First-principles data

Lu3 N4 Nb1 (Cmmm) by r2SCAN+SOC (remark: doubtful: it includes the strain energy of another functional's geometry) => energy of formation -1.85 eV/atom
Cs1 F4 O2 Os1 Rb1 (Cm), under biaxial strain of -1.5% in the (001) plane by DFT (r2SCAN) => longest distance from Cs to its first shell of neighbours 3.376 Å, strain normal to the (001) plane 1.606 %